Calculated properties

Ni at the Σ11 (332)[1-10] symmetric tilt grain boundary in fcc Cu, substituting for Cu 3.3 Å from the boundary plane, one solute atom per 1.20 nm²; r²SCAN (remark: this method missed its lab check); segregation energy from a substitutional site in bulk Cu (negative if bound) 0.02 eV